Computed values

Formula, System, Theory, Remark, "Log10 of the rate of crossing the barrier in s⁻¹ (from the gas at 1 Torr, per free site, 250 °C)", "Log10 of the rate of crossing the barrier in s⁻¹ (from the gas at 1 Torr, per free site, 600 °C)", "Log10 of the rate constant of crossing the barrier in s⁻¹ (from the adsorbed state, 25 °C)", "Log10 of the rate constant of crossing the barrier in s⁻¹ (from the adsorbed state, 250 °C)", "Log10 of the rate constant of crossing the barrier in s⁻¹ (from the adsorbed state, 600 °C)"
α-quartz SiO2(10-10) with 7.6 vicinal silanols per nm², "etch step (*O)2SiF2 + HF(g) → (*O)SiF3 + *OH (HF breaking the Si-O back bond; once the site has reacted with 1 HF), 1.31 nm² cell", transition-state theory on rev-vdW-DF2//r2SCAN+rVV10, r2SCAN+rVV10 missed its lab check on barriers, -5.0, -2.0, -11.9, -1.5, 4.1